crystal, symmetry, functional, remark, ω_max(Γ) [1/cm]
AcBO3, "R3m, no. 160", r2SCAN, without LO-TO splitting, 1266
Ca4Si9O19F6, P2, r2SCAN, without LO-TO splitting, 1247
NaCu2NbS4, "P-42m, no. 111", r2SCAN+rVV10, without LO-TO splitting, 432
IrSbTe, "P2_13, no. 198", r2SCAN, without LO-TO splitting, 207